DFT results

Calculations on gaseous AlMe2(NSi2H6)⁻ (doublet, anion of: (disilylamido)dimethylaluminium) with ωB97X-D3(BJ) yield a center–ligand internuclear distance R(Al–C) of 2.006 Å, an interatomic distance d(Al-N) of 1.909 Å, a bond angle ∠(C–Al–C) of 112 degrees and a ∠C–Al–N of 107 degrees.